Calculated properties

Calculations on the Mo(110)/w-Al₀.₆₇Sc₀.₃₃N(0001)/Mo(110) capacitor in short circuit (8 cation planes thick, ordered alloy with zigzag chains of the rarer cation, bcc Mo strained to fit the film, abrupt single-domain model, with Sc in place of all the outermost cations at its top interface, polarized toward the top interface, at the interface that the polarization points away from) with r²SCAN+rVV10 (remark: not checked against measurements) yield an area-normalised count of contacts from film scandium to electrode molybdenum of 15.7 per nm², a closest Sc(film)···Mo(electrode) contact of 2.75 Å and an avg. contact length, film Sc to electrode Mo of 3.29 Å.